* HfRuSi2V (I-4m2): HISS (remark: doubtful; without LO-TO splitting) ω_max(Γ) 538 cm^-1
* SrZnPd2Ga (I-4m2): PBEsol (remark: doubtful) ħω_p,c 4.326 eV, out-of-plane (c-axis) ρλ product 19.17 10⁻¹⁶ Ω m²
* Hf3Ag (P4/mmm): HSE06 lowest zone-center optical phonon frequency (negative if imaginary) 86.07 cm^-1
* HfTiMnAu (P4mm): PBEsol (remark: without LO-TO splitting) ω_max(Γ) 297 cm^-1
* SrGaScS4 (P4/nbm), on the lattice of SrGaAlS4: PBEsol low-frequency dielectric constant 10.6
* La3AuGa2 (P4/mmm), -2.25% biaxial strain in the (001) plane: r²SCAN strain perpendicular to the (001) plane 2.843 %
* CdInLiSe3 (Cm), (001) biaxial strain, ε = +1.2%: PBEsol mean atomic volume 26.7 Å³ per atom
* AuInZr (P6_3mc): PBEsol DOS within ~0.2 eV of E_F 0.321 states/eV per atom, Voigt–Reuss–Hill shear modulus 54.09 GPa, E_VRH 139.9 GPa, elastic constant C11 217.7 GPa, elastic constant C12 112.5 GPa, elastic constant C13 71.19 GPa
* CsPdO6Br (P312): r2SCAN+D3(BJ)-ATM mean atomic volume 16.3 Å³ per atom
* C2Cr2MoNb (P4mm): PBEsol computed band gap 0.00 eV
* CaGa3LiRu (R3m), (0001) biaxial strain, ε = -0.75%: PBEsol mean atomic volume 17.0 Å³ per atom
* CaGePd2Si (I4mm): r²SCAN E_form -0.78 eV per atom